Computed values

Q: What does GGA-PBEsol give for trigonal BeCdZnTe3 [P3m1]?
A: The formation enthalpy is -0.32 eV/atom.

Q: What does MACE-MPA-0 (machine-learned potential) give for TaNbP2 [P-6m2]?
A: The formation enthalpy is -0.92 eV/atom.

Task: estimate the PET-OMat-S (machine-learned potential) result for TaP [P-6m2].
Answer: formation enthalpy -0.92 eV/atom

Task: estimate the r²SCAN result for tetragonal HfTaNb2C4 [I-4m2].
Answer: formation enthalpy -0.83 eV/atom